First-principles data

With LDA, we obtain for AgCs₂SbCl₆ double perovskite (under biaxial strain of +2% in the (110) plane, other dimensions fixed) (remark: doubtful) a CBM effective mass of 0.34 m_0.

With r²SCAN, we obtain for Li3SbS4 (I-43m) a CBM effective mass of 1.22 m_0.

Calculations on Al₃As₂P (P3m1) with PBE+D3 yield a CBM effective mass of 0.32 m_0.

Calculations on LaTeCl (P4/nmm) (ε_[110] = -2.4%, uniaxial) with SCAN yield a CBM effective mass of 0.42 m_0.

With GLLB-SC, we obtain for Zn2STe (P-4m2) (-0.75% biaxial strain in the (110) plane) a CBM effective mass of 0.14 m_0.

With PBE, we obtain for Cd₂BaP₂ (P3̄m1) (under biaxial strain of +1% in the (112̄0) plane, other dimensions fixed) (remark: doubtful) a CBM effective mass of 0.09 m_0.

Calculations on Ta₂O₅ (Pmm2) (ε_[001] = +0.5%, uniaxial) with vdW-DF-C09 yield a CBM effective mass of 0.55 m_0.

With r²SCAN, we obtain for InGa3AlP5 (R3m) (+0.75% biaxial strain in the (0001) plane) a CBM effective mass of 0.19 m_0.

With GLLB-SC, we obtain for TiZr₂HfO₈ (Pm) (ε_[100] = +3.6%, uniaxial) a CBM effective mass of 1.58 m_0.

Calculations on TiHfY₂O₇ (Cm) with PBEsol (remark: doubtful: the k-points may have missed a band edge, or a crossing of bands) yield a CBM effective mass of 3.78 m_0.

With r²SCAN, we obtain for ordered Mg₀.₇₅Zn₀.₂₅S (P3m1) a CBM effective mass of 0.26 m_0.

Calculations on ScCu2GaO4 (P-3m1) with mBJ yield a CBM effective mass of 0.58 m_0.